C16H20CaO12P2 (P-1, triclinic) by r2SCAN+rVV10 -> H–O nearest-neighbor distance 0.97 Å, H–C nearest-neighbor distance 1.08 Å, C–O nearest-neighbor distance 1.23 Å, distance between nearest carbon atoms 1.39 Å, P–O nearest-neighbor distance 1.51 Å, Ca–O nearest-neighbor distance 2.31 Å